DFT results

crystal & space group & system & functional & formation energy [eV/atom] & experimental value \\
\hline
W3Pt3C2 & P-6m2 & spin-unpolarized & r2SCAN & -0.16 & - \\
TaSb & Fm-3m & no spin & r2SCAN+rVV10 & 0.60 & - \\
Ga2Al4O9 & C2/m & - & r2SCAN & -2.89 & - \\
TeSO5 & P-1 & - & r2SCAN+rVV10 & -1.26 & - \\
LiAgP2S6 & C2/m & - & r2SCAN+rVV10 & -0.46 & - \\
Zr7Pb2C6 & R-3m & - & r2SCAN & -0.84 & - \\
NaLiMgSiTe4 & I-4 & - & HSE06 & -0.75 & - \\
KSrCaYTe4 & Imma & - & r2SCAN+rVV10 & -1.81 & - \\
CsAg2VS4 & Ama2 & - & r2SCAN+rVV10 & -0.82 & - \\
HfB2O5 & Pbcn & - & r2SCAN & -2.99 & - \\
Tb4Zr2N5 & P-3m1 & - & r2SCAN & -1.76 & - \\
Sr6Ga2O8(NH2)F & C2 & - & r2SCAN & -2.47 & - \\
KSc4Zr4Nb2C9F2 & R-3m & - & r2SCAN+rVV10 & -1.25 & - \\
Na4MgIn2GeSe2S6 & P2/m & - & r2SCANh & -1.06 & - \\
NaTh2S3 & P-3m1 & - & r2SCAN & -2.00 & - \\
ruthenium trioxide & R-3c & - & r2SCAN & -0.77 & - \\
MgAuCd & F-43m & - & PBEsol & -0.30 & - \\
Li3Sn & Fm-3m & - & r2SCAN & -0.41 & - \\
Ru3Ta7O20 & Cmmm & - & r2SCAN & -2.55 & - \\
Ba4Mn4VO3(PO4)(P2O7)3 & P1 & - & r2SCAN+U & -2.78 & - \\
Li2Hg3Cd6SnTe4Se8 & P-4 & - & r2SCAN+rVV10 & -0.59 & - \\
CaLaPTe & R3m & - & HSE06+D3 & -1.81 & - \\
rubidium perchlorate & P21/m & - & r2SCAN+rVV10 & -0.78 & RbClO4 (Pnma): formation enthalpy -435 kJ/mol (298 K) \\
Na2La2Hf5Be11 & R-3m & - & r2SCAN+rVV10 & -0.12 & - \\
Ru14B9 & P63/mmc & - & r2SCAN & -0.24 & - \\
KFeSi3O8 & P-1 & - & r2SCANh & -2.75 & - \\
K7Li5Ba5Zn6GeF36 & Cm & - & r2SCAN & -3.19 & - \\
ordered BeGe0.5Si0.5As2 & I-4 & - & HSE06 & -0.27 & - \\
Zr2TaW2C5 & P3m1 & - & r2SCAN & -0.52 & - \\
Rb2MnGaN4 & P2/c & - & r2SCAN & -0.04 & - \\
LiBa3Cu2Se3F3 & Pmmn & - & HSE06 & -2.37 & - \\
CuIn2Al2F15 & R-3c & - & r2SCAN+rVV10 & -3.03 & - \\